DFT results

Crystal; Space group; Theory; Reflectance at 450 nm [%]; Reflectance at 550 nm [%]; Reflectance at 633 nm [%]; Reflectance at 650 nm [%]
Hf₂IrAl₃; P6₃/mmc, No. 194; r2SCAN; 43; 50; 53; 54
La2AgSb; P4/mmm; r²SCAN+rVV10; 42; 43; 43; 44
Sc4TiPd5; P4/mmm; r2SCAN; 25; 39; 59; 62
Hf2Ni21B6; Fm-3m; r2SCAN; 50; 53; 55; 55
Zr₂Rh₄Zn₃; C2/m, No. 12; r2SCAN; 47; 51; 53; 53
Sc₅PtAl₄; P4/mmm, No. 123; r2SCAN; 53; 58; 60; 60
Ta5Ge; Cmmm; r2SCAN; 50; 56; 59; 59
Zr₂RhGa₃; Cm, No. 8; r2SCAN; 49; 48; 50; 51
ZrFe2SiP; I4mm; r2SCAN; 39; 42; 44; 45
Y8As3PS3; R-3m; r2SCAN; 26; 19; 23; 26
RhPdZn₆; Fmmm, No. 69; r2SCAN; 56; 66; 71; 72
NiCu₅Au₄; P4/mmm, No. 123; r2SCAN; 55; 64; 69; 71
ScZrPd; P4mm, No. 99; r2SCAN; 47; 59; 61; 62
Sc₃InAl₂; P4/mmm, No. 123; r2SCAN; 49; 48; 51; 51
VNiZn₂; P4mm, No. 99; r2SCAN; 56; 58; 53; 54
Mg₇In₄; P6̄m2, No. 187; r2SCAN; 80; 78; 77; 76
ZrTiTe; Pnma, No. 62; r2SCAN; 53; 54; 54; 54
YAg₂Zn₂; C2/m, No. 12; r2SCAN; 54; 53; 56; 56
Mg₅InSn₆; Immm, No. 71; r2SCAN; 77; 77; 81; 81
YIrGa2; Cmcm; r2SCAN; 44; 53; 54; 52
alpha-Rh₂As; -; r2SCAN; 38; 50; 49; 49
YZr₂Zn₆; P6/mmm, No. 191; r2SCAN; 39; 46; 52; 53
Zr₂Pd₉Sb; P4/mmm, No. 123; r2SCAN; 63; 62; 56; 56
TiNbFe₂; P4/mmm, No. 123; r2SCAN; 51; 52; 53; 54